Computed values

Task: estimate the r2SCAN+rVV10 result for a sheet of Sb4Se3Te3 (space group P2/m) (1 layer).
Answer: EA 4.75 eV